DFT results

Compound & Space group & System & Method & Density of states within about 0.2 eV of the Fermi energy [states/eV per atom] \\
\hline
Ru2Ni3Al5 & Cmmm & (100) surface, 4.1 Å film & HISS & 0.466 \\
(1 1 0)-oriented Ti4Rh5Al surface & P4/mmm & 4.1 Å film & BEEF-vdW & 0.894 \\